{"compound": "V2AuS4", "space_group": "Imm2", "system": "(110) surface, 9.2 Å film", "method": "r2SCAN+SOC", "E_vac − EF [eV]": 4.84}
{"compound": "4H-SnS2", "system": "cadmium dopant on a tin site, 1 in every 18 substituted", "method": "rev-vdW-DF2", "remark": "doubtful: it includes the strain energy of another functional's geometry", "energy of substitution [eV]": 1.98}
{"compound": "ordered Hg0.4Cd0.6S0.6Te0.4", "space_group": "Cm", "method": "SevenNet-0 (machine-learned potential)", "V/N [Å³/atom]": 30.3}
{"compound": "Ba2CaTaO6", "space_group": "C2/m", "system": "neutral Ba interstitial, 30-atom cell", "method": "TM", "N(E) within ~0.4 eV of EF [states/eV per atom]": 0.548}
{"compound": "LaScV2O8", "space_group": "I-4m2", "method": "HSE06", "Debye temperature from elastic wave velocities [K]": 450.2}
{"compound": "Rh4CuZnGa2", "space_group": "P4/mmm", "method": "r2SCAN+SOC", "N(E) within ~0.4 eV of EF [states/eV per atom]": 0.594}
{"compound": "ordered Cd0.125Hg0.5Zn0.375Te", "space_group": "Cmm2", "system": "bismuth dopant on a zinc site (site 2 of 2), 1 in every 6 substituted", "method": "r²SCAN", "lattice parameter a [Å]": 9.250, "b-axis length [Å]": 9.273, "c lattice constant [Å]": 12.66, "average distance from the impurity site to the 4 nearest atoms [Å]": 3.037, "ΔV/V (per-atom volumes) [%]": 3.581}
{"compound": "Sc4C2SbTe", "space_group": "P-6m2", "method": "PBEsol", "ΔEf [eV per atom]": -0.87}